crystal  case  method  theoretical energy band gap [eV]  experimental value
AlN (aluminium nitride)  +1% biaxial strain parallel to (0001)  r2SCAN+D4  4.73  unstrained AlN (wurtzite, P63mc): band gap = 6.2 eV (298 K)